MGGAC predicts that Fr2TeCl6 (space group Fm-3m) has a directionally averaged hole effective mass (harmonic mean) of 3.082 mₑ and a 50th-percentile optical transition energy of 8.961 eV. DFT (PBEsol) predicts that BaSrRhH5 (space group Imm2) (-2.4% uniaxial strain along [100]) (remark: doubtful) has a directionally averaged hole effective mass (harmonic mean) of 1.449 mₑ. SOGGA gives SrNa₂SiTe₄ (space group I222, orthorhombic) a directionally averaged hole effective mass (harmonic mean) of 0.662 mₑ. DFT-LDA predicts that LiGa₂PSe₂ (space group I-4m2, tetragonal) has a directionally averaged hole effective mass (harmonic mean) of 0.359 mₑ. WC predicts that La₂YIn₃S₆ (space group C2/m, monoclinic) (+1.5% (010) biaxial strain) has a directionally averaged hole effective mass (harmonic mean) of 0.361 mₑ. mBJ predicts that Mg₃WN₄ (space group C2/m, monoclinic) (+0.5% (001) biaxial strain) has a directionally averaged hole effective mass (harmonic mean) of 0.957 mₑ. DFT-LDA predicts that SnGeSc₄Te₈ (space group R3m, rhombohedral) has a directionally averaged hole effective mass (harmonic mean) of 0.754 mₑ. TASK gives C₁₀H₄F₃NO₂S (space group P2₁/c, monoclinic) (P = 6 GPa) (remark: doubtful) a directionally averaged hole effective mass (harmonic mean) of 4.219 mₑ. DFT (PBEsol) gives RuN₃O₃Br (space group P6₃mc, hexagonal) (remark: doubtful) a directionally averaged hole effective mass (harmonic mean) of 2.420 mₑ. mBJ predicts that Y₂Si₂Se₇ (space group C2/m, monoclinic) has a directionally averaged hole effective mass (harmonic mean) of 0.723 mₑ. r2SCAN meta-GGA predicts that InScGe₂O₇ (space group C2/m, monoclinic) (C2-ordered, unlike-pair fraction 67%) has a directionally averaged hole effective mass (harmonic mean) of 2.990 mₑ and a relative energy taking the C2 atomic ordering with 100% unlike-species pairs as zero of -1.538 meV per atom. DFT-LDA gives urea (CH₄N₂O) (space group P-42₁m, tetragonal) a directionally averaged hole effective mass (harmonic mean) of 3.971 mₑ. r²SCAN-L gives Mg6Te5Se (space group C2/m) (remark: doubtful) a directionally averaged hole effective mass (harmonic mean) of 0.619 mₑ. DFT (PBEsol) predicts that CsHgN₃O₆ (space group R3, rhombohedral) (-4.5% (0001) biaxial strain) (remark: doubtful) has a directionally averaged hole effective mass (harmonic mean) of 1.229 mₑ. mBJ predicts that PbRuO₃ (space group P2₁/m, monoclinic) (P = 4 GPa) has a directionally averaged hole effective mass (harmonic mean) of 0.637 mₑ. MS-PBEl gives C₅FeSe₅ (space group C2/c, monoclinic) a directionally averaged hole effective mass (harmonic mean) of 1.172 mₑ. optPBE-vdW predicts that C₁₀Br₈N₂ (space group P2₁/c, monoclinic) (P = 3 GPa) (remark: doubtful) has a directionally averaged hole effective mass (harmonic mean) of 2.458 mₑ. vdW-DF3-opt2 gives C₆H₄F₈N₂O₆ (space group P-1, triclinic) (remark: doubtful) a directionally averaged hole effective mass (harmonic mean) of 6.242 mₑ. DFT (PBEsol) predicts that InSbP₂O₈ (space group C2/m, monoclinic) (remark: doubtful) has a directionally averaged hole effective mass (harmonic mean) of 4.519 mₑ. TM gives SnGeSTe (space group Pm) (+3% uniaxial strain along [010], other dimensions held) a directionally averaged hole effective mass (harmonic mean) of 0.277 mₑ. DFT-LDA gives CaBr₂ (space group R-3m, rhombohedral) (in the SrBr₂ lattice) a directionally averaged hole effective mass (harmonic mean) of 1.099 mₑ. r2SCAN meta-GGA predicts that Sr3WO6 (space group Fm-3m) (on the lattice of Ba3WO6) (remark: doubtful) has a directionally averaged hole effective mass (harmonic mean) of 2.029 mₑ. r²SCAN+D3(BJ) predicts that C₆FI₂N₃O₆ (space group C2, monoclinic) (P = 2 GPa) (remark: doubtful: two programs disagree under rVV10) has a directionally averaged hole effective mass (harmonic mean) of 4.188 mₑ. r2SCAN meta-GGA predicts that Mg₈SeTe₇ (space group Fmm2, orthorhombic) (-0.75% (100) biaxial strain) has a directionally averaged hole effective mass (harmonic mean) of 0.495 mₑ, a strain energy Es of 0.757 meV per atom and a mean in-plane normal stress in the tension-positive convention of -0.489 GPa. r²SCAN+D3(BJ)-ATM+SOC gives HfSn₃SSe₇ (space group P3m1, trigonal) a directionally averaged hole effective mass (harmonic mean) of 0.278 mₑ. r²SCAN+D3(BJ) predicts that AsCl₅ (space group C2/m, monoclinic) (P = 0.5 GPa) (remark: doubtful) has a directionally averaged hole effective mass (harmonic mean) of 1.522 mₑ. DFT (PBEsol) predicts that WO₃ (space group P-42₁m, tetragonal) (remark: doubtful) has a directionally averaged hole effective mass (harmonic mean) of 1.700 mₑ. HSE06+D3(BJ) gives C₂As₂F₁₂N₂Te₄ (space group P2₁/c, monoclinic) (P = 1 GPa) (remark: doubtful) a directionally averaged hole effective mass (harmonic mean) of 3.443 mₑ. r2SCAN meta-GGA gives Ag2AlGaS4 (space group I-42m) a directionally averaged hole effective mass (harmonic mean) of 0.538 mₑ, a shear modulus (VRH average) of 21.96 GPa, a Young's modulus (Voigt–Reuss–Hill average) of 59.67 GPa, an elastic stiffness coefficient c11 of 83.95 GPa and an elastic stiffness coefficient c12 of 63.87 GPa. vdW-DF3-opt2 predicts that Na₃SbO₄ (space group P-43n, cubic) has a directionally averaged hole effective mass (harmonic mean) of 3.174 mₑ. HSE06+D3 gives C20H16Br2 (space group P-1) (remark: doubtful) a directionally averaged hole effective mass (harmonic mean) of 6.281 mₑ. r²SCAN+D3(BJ)-ATM+SOC gives C4H5Br3O3 (space group P-1) (at 6 GPa) (remark: doubtful) a directionally averaged hole effective mass (harmonic mean) of 1.821 mₑ.